Calculated properties

Task: estimate the PBEsol+DMFT result for MgRuCo2C (space group P4/mmm) (-1.5% isotropic strain within the (001) plane).
Answer: highest long-lived on-site d-electron moment in the paramagnetic (PM) phase 0.489 μ_B, max. d-shell μ_inst 1.474 μ_B and quasiparticle mass enhancement 1.855